First-principles data

| crystal | space group | theory | result |
|---|---|---|---|
| Ge₂KPt | R-3m | r2SCAN+rVV10 | total magnetic moment per atom 0.0 μ_B/atom |
| HfO₆SiSr₂ | Fm-3m | HSE06 | calculated min. direct gap 5.99 eV |